r²SCAN run on Mn2 Si5 Ta4 [Ibam, #72] finished: formation energy = -0.5 eV per atom
r2SCAN+rVV10 run on PdH6C4O4 [P21/m, #11] finished: mass density = 2.30 g/cm3